Within r2SCAN meta-GGA, tetragonal BaCo2P4 (No. 139) (remark: the magnetic order is undecided) is found to have a net magnetic moment of 0.00 μB/atom.
monoclinic Y4Bi2S9 (No. 12) was studied in HSE06+D3, where its calculated band gap equals 2.52 eV.
Within the study of doping limits (r2SCAN, against HSE06's band edges), tetragonal Ga2AlN3 (No. 119) is found to have a p-type doping limit above the valence-band top of 0.29 eV and a n-type doping limit below the conduction-band bottom of -1.01 eV.
Hydrogen in an interstitial position in monoclinic Pd4Pt3In (No. 12) was studied in r2SCAN meta-GGA, where its binding energy of one added H atom equals -0.06 eV, its volume that one added H atom takes up equals 2.8 Å³ and its change of the cell's net moment with one H atom added equals 0.00 μB.
the Heusler Co2TiAl(110) surface (No. 225) (slab: large) was studied in r2SCAN meta-GGA, where its adsorption energy of H by r2SCAN equals -1.01 eV, its adsorption energy of N by r2SCAN equals -1.88 eV and its adsorption energy of H less that of N by r2SCAN equals 0.87 eV.
Within revTPSS, helium in an interstitial position in cubic Mg4Rh7As6 (No. 229) is found to have a change of the cell's net moment with one He atom added of 0.00 μB.
LaAlP2 (Pnma) was studied in HSE06 hybrid DFT, where its calculated least direct gap equals 0.71 eV.
tetragonal Cr3AsN (No. 140) was studied in r2SCAN meta-GGA, where its density equals 6.83 g/cm³, its energy above competing phases equals 137 meV/atom, its cohesive energy equals 3.99 eV/atom and its states at Fermi level equals 0.53 per eV per atom.
The (40-1) surface of Li2Ca2ZnGeAs4 (C2/m) was studied in r2SCAN meta-GGA, where its ionization energy equals 3.90 eV.
the orthorhombic TiCoP(013) surface (No. 62) (spin-restricted) was studied in r2SCAN meta-GGA, where its surface energy equals 2.43 J/m2.
triclinic Fe(HSO4)(SO4) (No. 1) was studied in r2SCAN+U+rVV10, where its net magnetic moment equals 0.00 μB/atom.
Within r2SCAN meta-GGA, cubic CaAl2O4 (No. 227) is found to have a density of 3.49 g/cm³, an energy above competing phases of 148 meV/atom and a cohesive energy of 6.13 eV/atom. Experimentally, CaAl2O4 (P21/c) has a density of 2.98 g/cm³.